TASK predicts that an O vacancy near the interface of amorphous Al2O3 on β-Ga2O3(-201) (4.4 Å into the amorphous Al2O3 from interface 2, at a site bonded to 3 Al) (remark: one site in one model; one charge is only metastable; the same calculation in HSE06 missed its lab check) has a Fermi-level position of the +1/0 charge-state crossover above the β-Ga<sub>2</sub>O<sub>3</sub> VBM of 4.23 eV.